Simulation summary

Within r²SCAN, averaged at 300 K, LiBiO2 [Ibam] is found to have a mean hole effective mass m$_{h}$* of 1.47 m0.
LiBi$_{2}$ [No. 123] was studied in r²SCAN+rVV10, where its calculated band-gap energy equals 0.00 eV.